{"formula": "La2PdSe3", "sg": "Pnma", "xc": "r2SCAN+rVV10 shifted to the HSE06 gap", "calculated offset of the absorption onset above the band gap [eV]": 0.27, "direct absorption edge (α = 10 μm⁻¹) [eV]": 2.19, "α_direct at λ = 589 nm [per μm]": 9.8, "η_max of an ideal 0.5 μm thick solar cell (direct transitions only) [%]": 21.6}
{"formula": "RbBiGeS4", "sg": "P21/c", "xc": "r2SCAN shifted to the HSE06 gap with spin–orbit coupling", "calculated offset of the absorption onset above the band gap [eV]": 0.14, "direct absorption edge (α = 10 μm⁻¹) [eV]": 2.60, "α_direct at λ = 589 nm [per μm]": 0.00, "η_max of an ideal 0.5 μm thick solar cell (direct transitions only) [%]": 14.1}
{"formula": "Rb3Y3SnS8", "sg": "R-3m, rhombohedral", "xc": "r2SCAN+rVV10 shifted to the HSE06 gap", "calculated offset of the absorption onset above the band gap [eV]": 0.15, "direct absorption edge (α = 10 μm⁻¹) [eV]": 3.50, "α_direct at λ = 589 nm [per μm]": 1.4, "η_max of an ideal 0.5 μm thick solar cell (direct transitions only) [%]": 22.5}
{"formula": "AuScTe2", "sg": "P-42_1m, tetragonal", "xc": "r2SCAN shifted to the HSE06 gap with spin–orbit coupling", "calculated offset of the absorption onset above the band gap [eV]": 0.18, "direct absorption edge (α = 10 μm⁻¹) [eV]": 1.73, "α_direct at λ = 589 nm [per μm]": 47, "η_max of an ideal 0.5 μm thick solar cell (direct transitions only) [%]": 13.9}
{"formula": "Li2TbSbS4", "sg": "P2/m", "xc": "r2SCAN shifted to the HSE06 gap", "remark": "4f levels left out", "calculated offset of the absorption onset above the band gap [eV]": 0.51, "direct absorption edge (α = 10 μm⁻¹) [eV]": 3.15, "α_direct at λ = 589 nm [per μm]": 0.00, "η_max of an ideal 0.5 μm thick solar cell (direct transitions only) [%]": 9.4}
{"formula": "AgFe(SO4)2", "sg": "C2/m, monoclinic", "xc": "r2SCAN+U shifted to the HSE06 gap", "calculated offset of the absorption onset above the band gap [eV]": 0.00, "direct absorption edge (α = 10 μm⁻¹) [eV]": 2.70, "α_direct at λ = 589 nm [per μm]": 0.00, "η_max of an ideal 0.5 μm thick solar cell (direct transitions only) [%]": 10.0}
{"formula": "Cu3TiO4", "sg": "P21/c", "xc": "r2SCAN+U shifted to the HSE06 gap", "calculated offset of the absorption onset above the band gap [eV]": 0.07, "direct absorption edge (α = 10 μm⁻¹) [eV]": 2.35, "α_direct at λ = 589 nm [per μm]": 0.00, "η_max of an ideal 0.5 μm thick solar cell (direct transitions only) [%]": 16.3}
{"formula": "Ba4Y2Cu6O13", "sg": "Fmmm, orthorhombic", "xc": "r2SCAN shifted to the HSE06 gap", "calculated offset of the absorption onset above the band gap [eV]": 0.29, "direct absorption edge (α = 10 μm⁻¹) [eV]": 2.80, "α_direct at λ = 589 nm [per μm]": 0.00, "η_max of an ideal 0.5 μm thick solar cell (direct transitions only) [%]": 11.6}
{"formula": "Fr2MnBr5", "sg": "I4mm, tetragonal", "xc": "r2SCAN+U+rVV10 shifted to the HSE06 gap", "calculated offset of the absorption onset above the band gap [eV]": 0.36, "direct absorption edge (α = 10 μm⁻¹) [eV]": 1.62, "α_direct at λ = 589 nm [per μm]": 19, "η_max of an ideal 0.5 μm thick solar cell (direct transitions only) [%]": 20.7}
{"formula": "Fe3Te3O9(TeO3)", "sg": "P21/c", "xc": "r2SCAN+U shifted to the HSE06 gap", "calculated offset of the absorption onset above the band gap [eV]": 0.90, "direct absorption edge (α = 10 μm⁻¹) [eV]": 3.27, "α_direct at λ = 589 nm [per μm]": 0.52, "η_max of an ideal 0.5 μm thick solar cell (direct transitions only) [%]": 9.4}
{"formula": "Li4Cu3FeO8", "sg": "R-3m, rhombohedral", "xc": "r2SCAN+U shifted to the HSE06 gap", "calculated offset of the absorption onset above the band gap [eV]": 0.34, "direct absorption edge (α = 10 μm⁻¹) [eV]": 2.81, "α_direct at λ = 589 nm [per μm]": 0.00, "η_max of an ideal 0.5 μm thick solar cell (direct transitions only) [%]": 12.2}
{"formula": "C30H22N2", "sg": "P-1, triclinic", "xc": "r2SCAN+rVV10 shifted to the HSE06 gap", "calculated offset of the absorption onset above the band gap [eV]": 0.06, "direct absorption edge (α = 10 μm⁻¹) [eV]": 2.90, "α_direct at λ = 589 nm [per μm]": 0.00, "η_max of an ideal 0.5 μm thick solar cell (direct transitions only) [%]": 5.7}
{"formula": "Y2TeSe2", "sg": "Immm", "xc": "r2SCAN+rVV10 shifted to the HSE06 gap", "calculated offset of the absorption onset above the band gap [eV]": 0.43, "direct absorption edge (α = 10 μm⁻¹) [eV]": 2.79, "α_direct at λ = 589 nm [per μm]": 0.00, "η_max of an ideal 0.5 μm thick solar cell (direct transitions only) [%]": 8.8}
{"formula": "hexagonal Li3P", "sg": "P6_3/mmc, hexagonal", "xc": "r2SCAN shifted to the HSE06 gap", "calculated offset of the absorption onset above the band gap [eV]": 1.52, "direct absorption edge (α = 10 μm⁻¹) [eV]": 2.98, "α_direct at λ = 589 nm [per μm]": 0.00, "η_max of an ideal 0.5 μm thick solar cell (direct transitions only) [%]": 2.5}
{"formula": "PrMoO4", "sg": "C2/c", "xc": "r2SCAN+U shifted to the HSE06 gap", "remark": "4f levels left out", "calculated offset of the absorption onset above the band gap [eV]": 0.84, "direct absorption edge (α = 10 μm⁻¹) [eV]": 4.06, "α_direct at λ = 589 nm [per μm]": 0.27, "η_max of an ideal 0.5 μm thick solar cell (direct transitions only) [%]": 9.3}
{"formula": "AgHg3Cl8", "sg": "P-1, triclinic", "xc": "r2SCAN+rVV10 shifted to the HSE06 gap", "calculated offset of the absorption onset above the band gap [eV]": 0.05, "direct absorption edge (α = 10 μm⁻¹) [eV]": 1.69, "α_direct at λ = 589 nm [per μm]": 2.8, "η_max of an ideal 0.5 μm thick solar cell (direct transitions only) [%]": 22.2}